Relaxed structures from a DFT study of the gas-phase protolysis WBr5 + (CH3)3CNH2 → W((CH3)3CNH)Br4 + HBr

They can include metastable forms and fragments. Learned potentials proposed many of the starting structures.

A free molecule (4 Br, 4 C, 10 H, 1 N and 1 W atoms, doublet), relaxed in ωB97X-D3(BJ):
20
pbc="F F F"
W 1.025 -0.142 -2.146
Br 2.495 1.706 -1.404
Br 0.544 1.173 -4.107
Br -0.007 -2.054 -3.316
Br 2.904 -1.593 -1.692
C -1.626 -0.768 0.976
H -2.536 -0.305 0.562
H -1.742 -0.823 2.069
H -1.544 -1.792 0.58
C -0.38 0.05 0.624
C -0.501 1.498 1.108
H 0.376 2.083 0.794
H -0.567 1.522 2.206
H -1.406 1.976 0.699
C 0.875 -0.613 1.187
H 1.78 -0.049 0.919
H 0.805 -0.648 2.284
H 0.977 -1.643 0.815
N -0.291 0.091 -0.86
H -1.183 0.331 -1.296

The reactants' complex (5 Br, 4 C, 11 H, 1 N and 1 W atoms, doublet), relaxed in ωB97X-D3(BJ):
22
pbc="F F F"
W 1.537 2.045 0.207
Br 2.658 0.943 -1.65
Br 2.617 0.497 1.784
Br 3.199 3.704 0.69
Br 0.418 3.577 -1.387
Br -0.089 2.649 1.913
C -0.844 -0.777 1.428
H -1.666 -0.093 1.689
H 0.038 -0.504 2.022
H -1.148 -1.797 1.706
C -0.545 -0.733 -0.07
C -1.804 -1.104 -0.866
H -1.616 -1.06 -1.951
H -2.122 -2.128 -0.62
H -2.64 -0.425 -0.63
C 0.601 -1.672 -0.44
H 0.815 -1.631 -1.519
H 0.317 -2.705 -0.189
H 1.519 -1.422 0.106
N -0.181 0.676 -0.463
H -0.993 1.265 -0.284
H -0.073 0.695 -1.475
